DFT results

V_O near the interface of SiO<sub>2</sub> on Si<sub>0.75</sub>Ge<sub>0.25</sub>(110), Si<sub>0.75</sub>Ge<sub>0.25</sub> lattice-matched in plane to Si, at a depth of 4.7 Å in amorphous SiO<sub>2</sub> from interface 2, 2-fold coordinated by Si by HSE06 (remark: one site in one model; a metastable level; this method missed its lab check) => transition level above valence band of Si0.75Ge0.25 (+2/+1) 0.33 eV, transition level below conduction band of Si0.75Ge0.25 (+2/+1) 0.56 eV, transition level above valence band of amorphous SiO2 (+2/+1) 4.19 eV, transition level below conduction band of amorphous SiO2 (+2/+1) 3.28 eV